First-principles data

Calculations on Zr3Ti5Si8 (space group Pmm2) with DFT-PBE yield a formation energy of -0.53 eV/atom. Calculations on GaInAsSb (space group Cm, #8) with DFT-PBEsol yield a formation energy of -0.14 eV/atom. Calculations on RuNa2O3 (space group C2/m, #12) with MACE-MPA-0 (machine-learned potential) yield a formation energy of -1.44 eV/atom. With vdW-DF-cx, we obtain for Fe2Mn (space group C2/m, #12) (remark: doubtful: it includes the strain energy of another functional's geometry) a formation energy of 0.00 eV/atom. With MACE-MPA-0+D3(BJ) (machine-learned potential), we obtain for Sn5CdO6 (space group Cm, #8) a formation energy of -1.41 eV/atom. With SevenNet-l3i5 (machine-learned potential), we obtain for Co8AlW2Ti (space group P3m1, #156) a formation energy of -0.20 eV/atom. Calculations on LiYInP2 (space group Pmmm) with PBEsol+SOC (remark: doubtful: it includes the strain energy of another functional's geometry) yield a formation energy of -0.69 eV/atom. Calculations on AlBNSb (space group P-6m2, #187) with PBE+D3(BJ) yield a formation energy of 0.33 eV/atom. With RPBE, we obtain for Ru3VZr2Si3 (space group Amm2, #38) (remark: doubtful: it includes the strain energy of another functional's geometry) a formation energy of -0.77 eV/atom. With DFT-r2SCAN, we obtain for In2GaB3Sb6 (space group P3m1, #156) a formation energy of 0.32 eV/atom. Calculations on Ge2SbAlTe5 (space group P3m1, #156) with DFT (LDA) (remark: doubtful: it includes the strain energy of another functional's geometry) yield a formation energy of -0.15 eV/atom. With DFT-PBEsol, we obtain for AgNi3 (space group Fm-3m, #225) (remark: doubtful: it includes the strain energy of another functional's geometry) a formation energy of 0.32 eV/atom.